Calculated properties

PET-OMAD-S (machine-learned potential) predicts that BiTeS (space group C2/m) has a min. optical phonon freq. at Γ (imag. as negative) of 35.58 cm⁻¹.